When HfZr2Co3Zn3In3 in Imm2, #44 is calculated with HSE, the energy of mixing from ZrCoZnIn and HfCoZnIn in the F-43m structure is -0.311 meV/atom.